Simulation summary

| Crystal | Case | Method | Remark | Number of delocalised holes introduced per dopant |
|---|---|---|---|---|
| GaN (P63mc) with Cd on 2.08% of the Ga sites (9.2×10²⁰ cm⁻³) | periodic array of neutral dopants, at the undoped r2SCAN lattice, no spin-orbit coupling | r2SCAN | not checked against measurements | 1 |